First-principles data

When Al3P2Sb [I-4m2] (+1.6% (001) biaxial strain, out-of-plane dimension fixed) is calculated with RPBE, the electron effective mass m* is 0.37 m_e.

We ran DFT-PBEsol on Mo2RhAl5 [P4/mmm] and found that its E_f is -0.23 eV per atom.

When B2 RuGa (+2% isotropic strain within the (110) plane) is calculated with PET-MAD-S 1.6 (machine-learned potential), the lowest zone-center optical phonon frequency (negative if imaginary) is 177.2 1/cm.

When SiPt [Pmma] is calculated with TPSS (remark: doubtful), the ⟨v_F⟩ is 6.523 10⁵ m/s.